Computed values

Au3CuIn, (100) film, about 8 Å thick (on the ordered crystal's own axes), with Ag for the outermost In by PBEsol -> average distance from each atom to its closest neighbor 2.621 angstrom, thickness t measured between outermost atomic centres 6.317 angstrom, substituent–host NN distance in the slab 2.647 angstrom
Ga₈Te₃Se₃S₂ (Cm), neutral S vacancy (V(S)) (site 1 of 2), 32-atom cell by r²SCAN+D3(BJ) -> calculated maximum gap around the Fermi energy 0.813 eV, calculated highest occupied to lowest unoccupied eigenvalue gap 0.813 eV
PtRhGe (F4̄3m), (1 1 0) surface, 6.1 Å film by PET-OMat-S (machine-learned potential) -> surface energy γ 1.48 J/m²
SnTa₂O₆ (C2/m), (0 1 0) surface, 3.8 Å film by PBEsol -> electron affinity (EA) 3.89 eV
InPO4 (I-4), neutral P-on-In antisite, 30-atom cell by HSE06 -> calculated maximum gap around the Fermi energy 4.495 eV, calculated highest occupied to lowest unoccupied eigenvalue gap 4.495 eV [expt.: undoped InPO4 (Cmcm): band gap = 3.8 eV]
CrLaS₃ (Pnma), (0 1 0) surface, 7.5 Å film by r2SCAN -> surface energy γ 0.89 J/m²
CuAg₂AsO₄ (P1), Au atom occupying an Ag lattice site (Au(Ag)) (8-fold site), 1 in 10 by r²SCAN+D3(BJ) -> substitution energy 1.16 eV
SnSTe (P2₁/c) by LAK -> calculated bandgap 1.50 eV